First-principles data

According to r2SCAN + SOC, AlNOZn [Pmc2_1] has a undoped Seebeck coefficient (900 K) of -466 μV/K.

At the HSE06 + SOC level, Cs2Pd3Se4 [Fmmm] shows a undoped Seebeck coefficient (900 K) of -177 μV/K.

According to HSE06 + SOC, PtS5Ta [Cmcm] has a undoped Seebeck coefficient (c, 300 K) of 9 μV/K, a undoped Seebeck coefficient (c, 600 K) of 16 μV/K and a undoped Seebeck coefficient (c, 900 K) of 16 μV/K.

At the HSE06 + SOC level, rock-salt tin telluride [Fm-3m] shows a undoped Seebeck coefficient (300 K) of 100 μV/K, a undoped Seebeck coefficient (600 K) of 72 μV/K and a undoped Seebeck coefficient (900 K) of 62 μV/K.

According to HSE06 + SOC, Ba2GaTe5Y [Cmc2_1] has a undoped Seebeck coefficient (600 K) of -311 μV/K and a undoped Seebeck coefficient (900 K) of -238 μV/K.

According to HSE06 + SOC, Mo2S2Se4W [P3m1] has a undoped Seebeck coefficient (600 K) of -436 μV/K and a undoped Seebeck coefficient (900 K) of -293 μV/K.

At the r2SCAN + SOC level, NbNiTe5 [Cmcm] (remark: The undoped crystal's own electrons and holes change the coefficient by 10 μV/K or more up to 10²¹ per cm³ at 300 K, up to 10²¹ at 600 K and up to 10²¹ at 900 K, and the second set's often at heavier doping and lower temperature too. Those values, of which some even have their sign reversed, hang on the overlap, and on giving electrons and holes the same relaxation time. r2SCAN can close a real gap. HSE06 gives these bands no gap) shows a undoped Seebeck coefficient (300 K) of 0 μV/K, a undoped Seebeck coefficient (600 K) of 0 μV/K and a undoped Seebeck coefficient (900 K) of -2 μV/K.

At the HSE06 + SOC level, Ag5VS4F2 [Amm2] shows a undoped Seebeck coefficient (a, 600 K) of 355 μV/K, a undoped Seebeck coefficient (a, 900 K) of 218 μV/K, a undoped Seebeck coefficient (b, 600 K) of -309 μV/K, a undoped Seebeck coefficient (b, 900 K) of -198 μV/K, a undoped Seebeck coefficient (c, 600 K) of -37 μV/K and a undoped Seebeck coefficient (c, 900 K) of -21 μV/K.

According to HSE06 + SOC, yttrium nitride (YN) [P6_3/mmc] has a undoped Seebeck coefficient (900 K) of -48 μV/K.

At the r2SCAN + SOC level, AgF6PSe3 [C2/m] shows a undoped Seebeck coefficient (best conducting, 900 K) of 687 μV/K, a undoped Seebeck coefficient (second, 900 K) of 259 μV/K and a undoped Seebeck coefficient (third, 900 K) of -888 μV/K.

At the HSE06 + SOC level, Ge3NaP3 [Pmc2_1] shows a undoped Seebeck coefficient (a, 900 K) of -652 μV/K, a undoped Seebeck coefficient (b, 900 K) of -406 μV/K and a undoped Seebeck coefficient (c, 900 K) of -249 μV/K.

According to HSE06 + SOC, titanium disulfide (TiS2) [R-3m] has a undoped Seebeck coefficient (300 K) of 397 μV/K, a undoped Seebeck coefficient (600 K) of 199 μV/K and a undoped Seebeck coefficient (900 K) of 139 μV/K.

At the r2SCAN + SOC level, FePS [P2_1/c] (remark: The undoped crystal's own electrons and holes change the coefficient by 10 μV/K or more up to 10¹⁹ per cm³ at 600 K and up to 10²⁰ at 900 K, and the second set's often at heavier doping and lower temperature too. Those values, of which some even have their sign reversed, hang on the gap, and on giving electrons and holes the same relaxation time. r2SCAN usually makes a gap too narrow) shows a undoped Seebeck coefficient (600 K) of -40 μV/K and a undoped Seebeck coefficient (900 K) of -66 μV/K.

According to r2SCAN + SOC, AlGa2Sb3 [I-4m2] (remark: The undoped crystal's own electrons and holes change the coefficient by 10 μV/K or more up to 10¹⁹ per cm³ at 900 K, and the second set's often at heavier doping and lower temperature too. Those values hang on the gap, and on giving electrons and holes the same relaxation time. r2SCAN usually makes a gap too narrow. HSE06 gives these bands a gap of 0.96 eV) has a undoped Seebeck coefficient (a, 600 K) of -335 μV/K, a undoped Seebeck coefficient (a, 900 K) of -242 μV/K, a undoped Seebeck coefficient (c, 600 K) of -225 μV/K and a undoped Seebeck coefficient (c, 900 K) of -148 μV/K.

According to r2SCAN + SOC, Cu2GeHgSSe3 [Cm] (remark: The undoped crystal's own electrons and holes change the coefficient by 10 μV/K or more up to 10¹⁹ per cm³ at 300 K, up to 10²⁰ at 600 K and up to 10²⁰ at 900 K, and the second set's often at heavier doping and lower temperature too. Those values, of which some even have their sign reversed, hang on the gap, and on giving electrons and holes the same relaxation time. r2SCAN usually makes a gap too narrow. HSE06 gives these bands a gap of 0.58 eV) has a undoped Seebeck coefficient (300 K) of -77 μV/K, a undoped Seebeck coefficient (600 K) of -62 μV/K and a undoped Seebeck coefficient (900 K) of -73 μV/K.

According to HSE06 + SOC, Bi2Ge3S6 [C2/m] has a undoped Seebeck coefficient (300 K) of -81 μV/K, a undoped Seebeck coefficient (600 K) of -132 μV/K and a undoped Seebeck coefficient (900 K) of -114 μV/K.